Simulation summary

According to LAK on r2SCAN geometries, an O atom (bonded to 3 Zn; 2.98 Å from the defect) at an O vacancy holding one H (charge -1; as H on metal; the missing O was bonded to 1 Ga and 3 Zn; nearest metals Zn at 1.8 Å, Zn at 1.9 Å, Zn at 1.9 Å, Ga at 2.3 Å and Zn at 3.2 Å) in amorphous gallium zinc oxide with an atomic Ga:Zn ratio of 1:2 (remark: such values missed their lab check; a learned potential made the glass; metals trap two of the electrons, and in HSE06 such forms are almost never as stable as charge +1) has a quadrupole coupling C_Q of ¹⁷O of 4.25 MHz.

According to r²SCAN, polar orthorhombic (Pca21) ZrO2 with Ca on 3.12% of the cation sites and W on 3.12% of the cation sites (stress-free, one quasi-random Zr30CaWO64 cell) (remark: not checked against measurements) has a calculated band gap (counting any defect levels) of 2.93 eV.

At the r2SCAN on r2SCAN+rVV10 geometries level, a surface Co atom (bonded to 9 Co, and to C and O of the adsorbate; level with the adsorbate-free surface's top heavy atom; one of 3 alike) beside intact adsorbed tricarbonyl(1,3-cyclohexadiene)ruthenium on clean Co(0001) surface (coverage 1.19 per nm²) shows a Bader charge of Co (ground state) of 0.17 e, a Bader charge of Co (with the core hole, counting its charge) of 0.05 e, a local spin moment of Co (ground state) of 1.74 μB, a local spin moment of Co (with the core hole) of 0.45 μB and a range of the initial-state Co 2p3/2 shifts over the like atoms (highest less lowest) of 0.09 eV.

At the CCSD(T)//ωB97X-D3(BJ) level, the gas-phase dissociation VCl3(OEt) → VCl2(OEt) + Cl (remark: not checked against measurements; some of this molecule's thresholds have a large triples correction) shows a bond dissociation energy at 0 K of 3.28 eV.

At the RPBE//rev-vdW-DF2 level, CHOH(ads) on O-precovered Ru(10-15) with an O areal density of 8.9 × 10^14 cm⁻² (1.35 nm² cell) (remark: the same calculation in rev-vdW-DF2 missed its lab check on clean surfaces; the search may have missed a lower arrangement of the layer) shows a formation energy (against CH4(g), H2O(g) and H2(g)) of 2.10 eV and a change in adsorption energy from the clean surface (positive if weaker) of 0.60 eV.

According to HSE06 (relaxed in HSE06), the F_O defect in amorphous Ga2O3 (mean over sites) (remark: a learned potential made the glass; not checked against measurements) has a Fermi level, counted upwards from the conduction band minimum, at which the ion takes two electrons and parts into a neutral O vacancy and a distant ion (charge +1) of -0.13 eV.

According to B3LYP-D4/C-PCM, INT1 for F⁻-mediated Si–Sn bond cleavage in SiH2(OH)–SnH3 (SiGeSn cluster model) in water (3 further explicit waters, etchant at 1 mol/L, associative path; at this point: adduct) has a Si-Sn distance (bond to the leaving group) of 2.606 Å, a Si-F distance (new bond) of 1.841 Å and an angle between the new bond and the bond to the leaving group of 86 degrees.

At the r2SCAN+rVV10 level, the reaction SnCl3* + H* → SnCl2* + HCl(g) (elimination from an adsorbed fragment; the group's Cl leaves with the other site's H) at the two atoms of one dimer (Ge-SnCl3 and Ge-H) on otherwise H-covered Ge(001) with a (2×1) reconstruction (2.56 nm² cell) (remark: not checked against measurements; no saddle was found; the path's product lies well above the lowest; the surface rearranged as it relaxed) shows an activation barrier of 2.28 eV.

At the r²SCAN level, an O atom (bonded to 1 Ga and 3 Zn; 2.85 Å from the defect) at an O vacancy holding one H (charge +1; as H on metal; the missing O was bonded to 1 Ga and 3 Zn; nearest metals Ga at 1.7 Å, Zn at 2.0 Å, Zn at 2.3 Å, Zn at 2.4 Å and Zn at 3.4 Å) in amorphous Ga-Zn oxide (Ga:Zn = 1:5) (remark: not checked against measurements; a learned potential made the glass; without the cell's charged background, about 0.2 eV higher per unit of positive charge; with the core hole its sign may differ) shows an initial-state O 1s binding-energy shift (relative to its element's mean in the defect-free film) of 0.13 eV and an initial-state O 1s binding-energy shift (relative to the same atom without the defect) of 0.24 eV.

According to HSE06, the N_O centre near the interface of Al2O3-capped Al0.25Ga0.75N(0001) (1.7 Å into the amorphous Al2O3 from interface 2, the N face, (000-1), of Al0.25Ga0.75N against Al2O3, at a site bonded to 3 Al) (remark: one site in one model; includes a wider rearrangement of the stack; not converged with the cell's size; this method missed its lab check) has a transition level above valence band of Al0.25Ga0.75N (+2/0) of 0.80 eV, a transition level below conduction band of Al0.25Ga0.75N (+2/0) of 2.92 eV, a transition level above valence band of amorphous Al2O3 (+2/0) of 1.69 eV and a transition level below conduction band of amorphous Al2O3 (+2/0) of 3.75 eV.

At the ωB97M-V/SMD//B3LYP-D4 with 12 explicit outer waters level, the dissociation of [Zn(C2H7O7P2)(H2O)4]⁺ into [Zn(C2H6O7P2)(H2O)4] and H⁺ in aqueous solution (ligand, in any protonation state: 1-hydroxyethane-1,1-diphosphonate) (remark: this method missed its lab check; the method's mean absolute error on like measurements is 1.6 log units) shows a pKa at 25 °C of -0.2 and a standard Gibbs energy of reaction at 25 °C of -1.2 kJ/mol.

According to LAK on r2SCAN geometries, the β polymorph of Ga2O3 (C2/m) with 6.3×10²⁰ cerium atoms per cm³ in place of 1.67% of its gallium atoms (periodic array of neutral dopants, site beside 6 O, at the undoped r2SCAN lattice, no spin-orbit coupling) (remark: the same calculation in HSE06 missed its lab check; dopant states pin the Fermi level, so the carrier count is an estimate) has a rise of the absorption edge (undoped host with as many electrons in rigid bands) of 0.357 eV, an optical effective mass (undoped host with as many electrons in rigid bands) of 0.319 m_e and a unscreened plasma energy (undoped host with as many electrons in rigid bands) of 0.811 eV.

According to r2SCAN+rVV10 on rescaled PBEsol geometries, the surface step with line direction [3-31] on the (110) plane of MoSi2 (C11b structure, unreconstructed, one layer high) (remark: not checked against measurements; fitted to a few narrow terraces) has a step-step repulsion coefficient A (in an energy per length of A/w² for terraces of width w) of 420 meV Å.

According to binary-encounter-Bethe (BEB) theory on G0W0 levels//ωB97X-D3(BJ), gaseous AsHBr (name: bromohydridoarsenic) (remark: not checked against measurements) has an electron energy at the peak of the ionization cross section of 56 eV.

According to r2SCAN+rVV10, a polar o-phase (Pca21) Hf0.5Zr0.5O2 (111) film with 5 layers of metal ions and vacuum on both sides (polar axis c, Hf and Zr in alternate planes, with 4 H2O taken up on each face and 1 × (H⁺ taken off on the positive face and H⁺ added on the negative face) per 45 Å² cell) (remark: not checked against measurements; some molecules are loosely bound and turn easily; sensitive to the arrangement of H) has a vacuum level at the polarization's positive face minus that at its negative face of 1.00 eV and a change in ionisation energy from the bare film (from the bulk band edge, mean of both faces) of -1.56 eV.

At the r²SCAN level, the F-decorated V_N near the interface between Al2O3 and GaN(0001) (6.2 Å into the GaN from interface 2, the N face, (000-1), of GaN against Al2O3) (remark: one site in one model; not checked against measurements) shows a binding energy (positive if bound) relative to interstitial F 5.1 Å into the GaN (Fermi level at the VBM of GaN) of 6.33 eV, a binding energy (positive if bound) relative to interstitial F 5.1 Å into the GaN (Fermi level at mid-gap of GaN) of 4.32 eV and a binding energy (positive if bound) relative to interstitial F 5.1 Å into the GaN (Fermi level at the CBM of GaN) of 2.58 eV.

At the r2SCAN-D4/SMD//B3LYP-D4 level, Ge-N cleavage by aqueous HF2⁻ etchant on surface-oxidized Ge nitride (surface cluster model GeF3-NHGe(OH)3) (3 further explicit waters, etchant at 1 mol/L, associative path) (remark: this method missed its lab check; the change with temperature is unreliable) shows a log10 of the Eyring rate per bond in s⁻¹ (80 °C, 1 mol/L of etchant) of 5.0.

According to rev-vdW-DF2, the band of the O-H stretch of hydrogen-bonded OH bonded to Si (one mode per cell) at the reacting site before the step O-HfCl3* + tBuOH → O-HfCl2(OtBu)* + HCl (earlier: HfCl4 binds at O-H and loses Cl as HCl) on OH-terminated α-cristobalite SiO2(101) with 4.9 single Si-OH groups per nm² (1.6 nm² cell) has a mean length of the stretching bonds of 0.981 Å.

At the HSE06 level, near-interfacial nitrogen vacancy in the SiO2/GaN(1-100) system (1.7 Å into the GaN from interface 1, at a site bonded to 4 Ga) (remark: one site in one model; one charge is only metastable; includes a wider rearrangement of the stack; this method missed its lab check) shows a transition level above valence band of GaN (-1/-2) of 4.27 eV, a transition level below conduction band of GaN (-1/-2) of -1.05 eV, a transition level above valence band of amorphous SiO2 (-1/-2) of 5.16 eV and a transition level below conduction band of amorphous SiO2 (-1/-2) of 2.31 eV.

At the LAK with a full core hole on r2SCAN geometries level, an O atom (neighbours Ga at 1.85 Å (which has 4 O), Ga at 1.88 Å (3 O), Zn at 2.18 Å (5 O); 2.71 Å from the defect) at an O vacancy (charge 0; the missing O was bonded to 3 Ga; nearest metals Ga at 1.5 Å, Ga at 1.9 Å, Ga at 2.5 Å, Ga at 3.1 Å and Ga at 3.5 Å) in amorphous Ga-Zn oxide (Ga:Zn = 5:1) (remark: such values missed their lab check; a learned potential made the glass) shows a shift of the onset of the O K-edge absorption (relative to the same atom without the defect) of -0.61 eV and a shift of the centroid of the O K-edge absorption (relative to the same atom without the defect) of -0.27 eV.

According to PBE0-D3(BJ)/SMD//B3LYP-D4 with no outer waters and a literature proton hydration energy, the aqueous equilibrium [Ru(C2H3O2)(H2O)5]⁺ ⇌ [Ru(C2H3O2)(OH)(H2O)4] + H⁺ (ligand, in any protonation state: acetate) (remark: the same calculation in ωB97M-V/SMD missed its lab check; the method's mean absolute error on like measurements is 4.1 log units) has a pKa at 25 °C of 12.6.

According to binary-encounter-Bethe (BEB) theory on G0W0 levels//ωB97X-D3(BJ), gaseous Ti(OMe) (name: methoxotitanium) (remark: not checked against measurements; a ground state's spin is unsure) has a total electron-impact ionization cross section at 8 eV of 0.598 Å², a total electron-impact ionization cross section at 10 eV of 1.39 Å², a total electron-impact ionization cross section at 12 eV of 2.35 Å², a total electron-impact ionization cross section at 15 eV of 3.59 Å², a total electron-impact ionization cross section at 20 eV of 5.66 Å² and a total electron-impact ionization cross section at 30 eV of 8.19 Å².

According to r2SCAN+rVV10, a shorted capacitor of polar (Pca21) Hf0.5Zr0.5O2 (001) on Ti-ended TiN(111) and under RuAl(110) (8 cation planes thick, ordered alloy, rock-salt TiN and CsCl-type RuAl strained to fit the film, abrupt single-domain model, polarization counted from cubic fluorite, polarized away from the top interface, planes counted from the interface that the polarization points away from) (remark: not checked against measurements; the film became distorted at an interface) has an out-of-plane polar cation-anion offset in cation plane 2 of 0.23 Å, an out-of-plane polar cation-anion offset in cation plane 3 of 0.24 Å, an out-of-plane polar cation-anion offset in cation plane 4 of 0.24 Å, an out-of-plane polar cation-anion offset in cation plane 5 of 0.24 Å, an out-of-plane polar cation-anion offset in cation plane 6 of 0.24 Å and an out-of-plane polar cation-anion offset in cation plane 7 of 0.16 Å.

At the ωB97M-V/SMD//B3LYP-D4 with no outer waters level, the aqueous species Pd(SO4)2(H2O)2²⁻ (square planar, singlet, ligand bound by 2 sulfuryl O; ligand, in any protonation state: sulfate) shows a Wiberg bond order from Pd to the ligand's sulfuryl O of 0.39 and a Wiberg bond order from Pd to water of 0.30.